Calculated properties

r²SCAN gives Zn2PN3 (Cmc21, no. 36) a frequency of the most intense Raman mode of 991 cm-1, a Raman peak area percent (strongest line) of 49, a Raman scattering efficiency S of the strongest mode of 78 ×10⁻⁹ per cm per sr, a spectrally integrated Raman efficiency (all bands) of 160 ×10⁻⁹ per cm per sr and a mean ε∞ of 5.03.
r²SCAN gives BaGa(BO3)F2 (P63/m, no. 176) a constant-volume specific heat (Cv, 298 K) of 0.475 J g⁻¹ K⁻¹.